Q: What does HISS give for a N interstitial defect in low quartz (SiO2) (net spin 0 μB at charge +1 and 1 μB at charge 0) (remark: such values missed their lab check)?
A: The 0 K emission peak width (FWHM) for capture of a CBM electron by the +1 charge state is 0.82 eV and the full width at half maximum of the emission band at 0 K for hole capture at charge 0 is 0.81 eV.

Q: What does ωB97X-D3(BJ) give for gaseous BCl3(PMe3)⁻ (doublet, in loosely held pieces, anion of: trichloro(trimethylphosphine)boron) (remark: the ion is at best metastable)?
A: The stockholder (Hirshfeld) charge on B is -0.11 e, the lowest net atomic charge on Cl from Hirshfeld population analysis is -0.28 e, the maximum Cl partial atomic charge (Hirshfeld) is -0.25 e, the Hirshfeld spin population ρ_spin(B) is 0.65 and the unpaired spin population on each chlorine from Hirshfeld analysis is 0.11.

Q: What does PBE0-D3(BJ)//ωB97X-D3(BJ) give for gaseous Rh(C2H4)(acac) (acac: acetylacetonate)?
A: The ΔE(singlet → triplet) is 32.6 kJ/mol.

Task: estimate the RPBE on rescaled r2SCAN geometries result for a free-standing (110) slab, 0.46 nm thick, of orthorhombic TiSi2 (Cmcm) (8 atomic layers, both faces Si-terminated and cut 0.40 Å above the next Si layer, 300 K, current along [1-10]) (remark: not checked against measurements).
Answer: ballistic conductance per unit width 3.69 G₀/nm, ballistic electrical conductance divided by cross-section area 0.622 ×10¹⁵ S/m², ratio of ballistic conductance per cross-sectional area to that of the bulk 2.62 and electrical conductivity normalized to the bulk value for the same constant relaxation time 2.53

Q: What does transition-state theory on r2SCAN+rVV10 give for one triplet O2 molecule in amorphous-phase Si4O5N2 (at one cell's bottleneck, in a ring of 6 Si, 3 N and 3 O atoms, centred 1.85 Å from the nearest atom of the undisturbed glass, closest contact O to O 2.47 Å) (remark: not checked against measurements; a learned potential made the glass; the search can miss sites where the gas takes an electron or reacts; uncertain by an order of magnitude or more; a real film may be far more permeable)?
A: The log10 of that cell's dilute-gas permeability in mol/(m s Pa) at 25 °C is -31.7, the log10 of that cell's dilute-gas permeability in mol/(m s Pa) at 200 °C is -25.7, the log10 of that cell's dilute-gas permeability in mol/(m s Pa) at 400 °C is -22.5 and the log10 of that cell's dilute-gas permeability in mol/(m s Pa) at 900 °C is -19.2.

Q: What does LDA give for wurtzite Al0.67Sc0.33N with 8.33% Be on the cation sublattice and 8.33% O on the anion sublattice (stress-free, one quasi-random Al28Sc16Be4N44O4 cell, single domain) (remark: not checked against measurements; functionals disagree widely)?
A: The e33 is 3.91 C/m².

Q: What does optB88-vdW//r2SCAN+rVV10 give for the reaction O-H* + MoO2Cl2 → O-MoO2Cl* + HCl at a full inhibitor layer of trimethoxy(propyl)silane (bound by Si(nPr)(OMe)3 + H* → SiC5H13O2* + CH4O; 2.3 per nm²) on m-ZrO2(-111) hydroxylated with 4.5 bridging OH nm⁻² (1.33 nm² cell) (remark: not checked against measurements; other bonds change too)?
A: The energy of the adsorbed products relative to the separated reactants is 0.75 eV and the E(separated products) − E(separated reactants) is -0.04 eV.

Q: What does r2SCAN+rVV10//rev-vdW-DF2 give for Ru(C6H6)(chd) adsorbed on Ru(0001) precovered with 10.1 H per nm² (1.59 nm² cell, chd: 1,3-cyclohexadiene) (remark: the same calculation in rev-vdW-DF2 missed its lab check on clean surfaces; the search may have missed a lower arrangement of the layer)?
A: The surface binding energy of the adsorbate, E_b (negative if bound) is -1.83 eV and the ΔΔE_ads vs. clean surface (positive = weaker binding) is 0.32 eV.

Q: What does r2SCAN+rVV10 give for the reaction Si-O + H2O → Si-OH + H-O of one molecule with one Si-O bond in amorphous Si-O-C network in which 9% of the atoms are C and none are H (model stoichiometry Si42C10O64) (at one 1.63 Å bond picked as typical, with the attacked Si bonded to 4 O, and the leaving O to 2 Si at an angle of 134° to the bond) (remark: barely checked against measurements; the glass is a bond-switching model; probably about 0.2 eV too low, to judge by coupled cluster on molecules; the attacked bond doesn't fully break)?
A: The ΔE‡ (relative to the separated gas molecule and glass) is 1.24 eV and the activation energy relative to the molecule's lowest-energy state next to the bond is 1.44 eV.

Q: What does ωB97M-V/SMD//B3LYP-D4 give for the first transition state in the aqueous cleavage of the Si-N bond of Si(NH2)2-NH in the ring Si(NH2)2NH(SiH2NH) (a cluster model of silicon nitride) by HF2⁻ (3 further explicit waters, etchant at 1 mol/L, associative path; at this point: Si-F forms)?
A: The Wiberg index of the scissile Si–N bond to the leaving group is 0.74, the partial charge on the central Si from IAO population analysis is 1.74 e, the IAO partial charge of the leaving nitrogen atom is -1.19 e and the WBI of the forming Si–F bond is 0.12.

Q: What does optB88-vdW//rev-vdW-DF2 give for Si3H8 adsorbed on Si-terminated TaSi2(10-12) precovered with 9.2 Cl per nm² (1.53 nm² cell) (remark: the same calculation in rev-vdW-DF2 missed its lab check on clean surfaces; the surface itself rearranges; it may split as it lands; may include a further rebuilding of the surface; the layer is metastable)?
A: The surface binding energy of the adsorbate, E_b (negative if bound) is -0.54 eV.

Task: estimate the ωB97M-V//ωB97X-D3(BJ) result for the gas-phase dissociative electron attachment e⁻ + ZnMeF → ZnF⁻ + CH3 (remark: not checked against measurements).
Answer: reaction threshold energy from thermochemistry at 0 K 1.32 eV

Q: What does r²SCAN give for an O atom (bonded to 2 In and 1 Zn; 2.68 Å from the defect) at interstitial H (charge +1; as a hydroxyl; nearest metals Zn at 2.4 Å, Zn at 2.5 Å, Zn at 2.6 Å, In at 2.7 Å and Zn at 2.8 Å) in indium zinc oxide (amorphous, 1 In per 3 Zn) (remark: not checked against measurements; a learned potential made the glass; includes a lasting rearrangement of the glass; without the cell's charged background, about 0.2 eV higher per unit of positive charge; with the core hole its sign may differ)?
A: The initial-state contribution to the O 1s binding energy shift from the average over O atoms in the defect-free film is -0.13 eV and the initial-state O 1s core-level shift (CLS) from the same atom's binding energy in the pristine structure is 0.11 eV.

Task: estimate the transition-state theory on RPBE//r2SCAN+rVV10 result for the ligand transfer O* + CCl4 → O-CCl3* + Cl*, which hands Cl to a top Zn atom (originally bonded to 3 O) on unmodified (10-10) surface of B4-type (wurtzite) ZnO (1.34 nm² cell) (remark: not checked against measurements).
Answer: log10 of the pseudo-first-order rate constant in s⁻¹ per free site, from the gas at 1 Torr and 150 °C -9.8, log10 of the pseudo-first-order rate constant in s⁻¹ per free site, from the gas at 1 Torr and 250 °C -7.5 and log10 of the pseudo-first-order rate constant in s⁻¹ per free site, from the gas at 1 Torr and 350 °C -5.9

Task: estimate the ωB97M-V//ωB97X-D3(BJ) result for gaseous InMe(acac)⁻ (anion of: (acetylacetonato)(methyl)indium).
Answer: ground-state multiplicity 1

Q: What does HSE06 on r2SCAN+rVV10 geometries give for a freestanding (011)-oriented monoclinic HfO2 (P21/c) thin film with a thickness of 8 cation layers (at -3% biaxial strain, bare) (remark: this method missed its lab check; the k-mesh can miss a band edge)?
A: The IP (bulk VBM, average of both sides) is 8.38 eV.